DFT results

At the r²SCAN+rVV10 level, RbSbSeS (space group Cc) shows an energy above competing phases of 21 meV/atom. According to r²SCAN, Ga<sub>2</sub>CaBr<sub>5</sub>Cl (space group P2<sub>1</sub>2<sub>1</sub>2<sub>1</sub>, orthorhombic) has an energy above competing phases of 15 meV/atom and a cohesive energy of 3.15 eV/atom.